| compound | case | theory | remark | transition level above valence band of diamond (+1/0) [eV] | transition level below conduction band of diamond (+1/0) [eV] | ε(+1/0) − E$_{VBM}$, a-SiO$_2$ [eV] | trap depth below the conduction band of amorphous SiO$_2$, +1/0 transition [eV] | transition level above valence band of diamond (0/-1) [eV] | transition level below conduction band of diamond (0/-1) [eV] |
|---|---|---|---|---|---|---|---|---|---|
| C_3≡C• dangling bond near the interface of SiO$_2$ on diamond(111) | 0.9 Å into the diamond from interface 1 | HSE06 hybrid DFT | one site in one model; this method failed its lab check on Si and SiC | 0.01 | 5.28 | 3.66 | 3.81 | 3.21 | 2.08 |